First-principles data

HgCd$_{3}$S$_{4}$ (space group P-43m, #215), point defect In$_{Cd}$, in the growth limit that most favours this defect
functional: r2SCAN+rVV10 with HSE06 band edges
defect formation enthalpy with the Fermi energy at midgap: -0.32 eV

InGaAs$_{2}$ (space group P-4m2, #115), diffusion of interstitial carbon, ordered zinc-blende, neutral charge state, unpaired electrons: 2
functional: DFT (r2SCAN)
remark: The search reached its limit of time before it had tried every likely hop, so a lower path is likelier than usual; In r2SCAN, with 0 unpaired electrons, a form that isn't compact lies up to 0.2 eV below the one that the barrier counts from; In r2SCAN, at the highest saddle, a mostly filled level lies 0.22 eV above the host's conduction edge, so with that method's gap the defect may not hold this charge there; In HSE06 the form with 0 unpaired electrons is 0.08 eV lower, and its own barrier is 0.68 eV
E$_{mig}$ within the (0 0 1) plane: 0.67 eV
migration barrier ΔE$_{m}$ in all three dimensions (upper limit): 1.80 eV

GaAl3P4 (space group P-43m), Ga on Al's site, in the growth that favours it most
functional: r2SCAN with HSE06 band edges
formation energy at the VBM for charge state 0: 0.01 eV

MgCd$_{4}$O$_{5}$ (space group I-4, #82), (210) surface plane, top layer O, then MgCd$_{4}$O$_{3}$
functional: DFT (r2SCAN)
outward shift δz of outer O atoms with respect to mid-slab: -0.04 angstrom